- amorphous phase of In-Ga-Zn-O with 2:1:3 cation stoichiometry, O atom (bonded to 1 In, 1 Ga and 2 Zn; 3.02 Å from the defect) at an O vacancy with two H 3.6 and 3.9 Å away (charge +2; as one H on metal and a hydroxyl; the missing O was bonded to 1 In and 3 Zn; the metals nearest to the vacant site are Zn at 1.7 Å, Zn at 2.2 Å, Zn at 2.2 Å, In at 2.5 Å and Zn at 3.0 Å): LAK on r²SCAN geometries (remark: such values missed their lab check; a learned potential made the glass) ¹⁷O quadrupolar coupling constant C_Q 3.83 MHz
- Ge (Fd-3m), Cl interstitial at the perfect screw dislocation, Burgers vector 1/2⟨110⟩, line along ⟨110⟩, core structure: glide set, reconstructed with a double period, one defect per 16.1 Å of line: r2SCAN distance between Cl and its closest neighboring atom at the core, charge +1 2.40 angstrom, net atomic charge of Cl at the dislocation core from Löwdin population analysis, charge state +1 -0.14 e, separation between the most favourable binding site and the centre of the dislocation core in charge state +1 0.0 angstrom, percentage excess in Voronoi volume, in the pristine core, at its preferred site in charge state +1 5.4 %